At the DFT-PBEsol level, Rh5B4 (P6_3/mmc, no. 194) (-1% strain applied along the [11-20] axis) (remark: doubtful) shows a DOS within ~0.4 eV of EF of 0.327 states/eV per atom.
According to r2SCAN+rVV10, tantalum(IV) telluride (TaTe2) (Pa-3, no. 205) has a DOS within ~0.4 eV of EF of 1.087 states/eV per atom.